Computed values

At the vdW-DF-cx level, ZnTa₃ in #223 shows a B_0 of 199 GPa.
At the r2SCAN-L level, Si2GeSn in P2/m shows an atomic volume of 24.2 Å3/atom.